{"formula": "cubic Ni₁₆Mg₆Ge₇", "sg": "Fm3̄m, No. 225", "xc": "r2SCAN meta-GGA", "reflectance (450 nm) [%]": 44, "reflectance (550 nm) [%]": 55, "reflectance (633 nm) [%]": 64, "reflectance (650 nm) [%]": 65}
{"formula": "orthorhombic Al₂CuGd", "sg": "Cmmm, No. 65", "xc": "r2SCAN meta-GGA", "formation energy [eV per atom]": -0.45}
{"formula": "trigonal Ir₂CaO₆", "sg": "P3̄1m, No. 162", "xc": "r2SCAN meta-GGA", "Neel temperature [K]": 143, "mean field temperature [K]": 451}
{"formula": "C10H11BrClNO3", "sg": "P21", "xc": "r2SCAN+rVV10", "bulk over shear modulus": 2.53, "longitudinal sound speed [km/s]": 3.54, "transverse sound speed [km/s]": 1.80, "mean sound speed [km/s]": 2.02, "Debye temperature [K]": 280, "minimum lattice thermal conductivity [W/(m K)]": 0.86}
{"formula": "orthorhombic CdAsP", "sg": "I2₁2₁2₁, No. 24", "xc": "r2SCAN meta-GGA", "elastic constant (C44) [GPa]": 37.8, "elastic constant (C55) [GPa]": 40.4, "elastic constant (C66) [GPa]": 33.3}
{"formula": "monoclinic Y₃Te₄", "sg": "C2/m, No. 12", "xc": "r2SCAN+rVV10", "permittivity at 633 nm (ε1)": 7.6, "permittivity at 633 nm (ε2)": 1.1}
{"formula": "Ti4GeSi", "sg": "P4/mcc", "xc": "r2SCAN meta-GGA", "elastic constant (C11) [GPa]": 252, "elastic constant (C12) [GPa]": 97.3, "elastic constant (C13) [GPa]": 74.2, "elastic constant (C33) [GPa]": 300, "elastic constant (C44) [GPa]": 127, "elastic constant (C66) [GPa]": 94.4}
{"formula": "Rh5SnSi", "sg": "P4/mmm", "xc": "r2SCAN meta-GGA", "states at the Fermi level [per eV per atom]": 0.72}